Computed values

According to DFT-r2SCAN, lanthanum silver fluoride (LaAgF4) (space group P4/mmm, no. 123) (remark: doubtful) has a hole mass (harmonic mean over directions) of 7.110 m_e.
At the DFT-r2SCAN level, K2ScInI4Br2 (space group P-1, no. 2) shows a hole mass (harmonic mean over directions) of 0.888 m_e.
At the DFT-r2SCAN level, ordered MgSiP0.5Sb1.5 (space group C2, no. 5) shows a hole mass (harmonic mean over directions) of 0.237 m_e.
According to WC, KSnS3 (space group P-1) has a hole mass (harmonic mean over directions) of 1.477 m_e.